Simulation summary

| compound | symmetry | system | theory | remark | result |
|---|---|---|---|---|---|
| Cr15Sb | Cm | middle pair | MS0 | - | D(E) averaged from about 0.4 eV below to about 0.4 eV above E_F 0.809 states/eV per atom |
| intermetallic Co4Pd5Ni4 | I4/m, tetragonal | - | PBEsol | - | D(E) averaged from about 0.4 eV below to about 0.4 eV above E_F 1.198 states/eV per atom; spin polarization near the Fermi level -66.47 %; maximum spin magnetic moment on a single atom 1.872 Bohr magnetons |
| Hf2ZrNbN4 (hafnium zirconium niobium nitride) | I-4m2, tetragonal | - | PBEsol | - | D(E) averaged from about 0.4 eV below to about 0.4 eV above E_F 0.372 states/eV per atom |
| intermetallic Ag2CuAl | P4mm, tetragonal | Ga substitutional on Al, 1/8 substitution | optPBE-vdW | - | D(E) averaged from about 0.4 eV below to about 0.4 eV above E_F 0.255 states/eV per atom |
| intermetallic Ti3Rh2Pt2 | C2/m, monoclinic | - | PBEsol | - | D(E) averaged from about 0.4 eV below to about 0.4 eV above E_F 0.831 states/eV per atom |
| Mo3Re2S10 (molybdenum rhenium sulfide) | Cm, monoclinic | neutral Mo vacancy (site 2 of 3), supercell size: 30 atoms | HSE06+D3(BJ) | doubtful: the average over energy may be far from the value at the Fermi level itself, and can even change the other way | D(E) averaged from about 0.4 eV below to about 0.4 eV above E_F 0.128 states/eV per atom |
| intermetallic ReAl12 | Im-3, cubic | - | HSE12s | - | D(E) averaged from about 0.4 eV below to about 0.4 eV above E_F 0.201 states/eV per atom |
| HfZrSe3Te | P-3m1, trigonal | neutral Hf vacancy, supercell size: 36 atoms | rVV10 | - | D(E) averaged from about 0.4 eV below to about 0.4 eV above E_F 0.408 states/eV per atom |